Calculated properties

Task: estimate the ωB97M-V/SMD//B3LYP-D4 result for the second transition state in the aqueous cleavage of the Hf-O bond of Hf(OH)3-OTi(OH)3 (a cluster model of doped or mixed HfO2) by HCl (3 further explicit waters, etchant at 1 mol/L, its parts already together, a path on which the metal first binds the new group; at this point: 2 H transfers).
Answer: Wiberg bond order between the central Hf and the leaving O 0.33, IAO charge on the central Hf atom 1.63 e and intrinsic atomic orbital (IAO) charge of the departing oxygen -0.78 e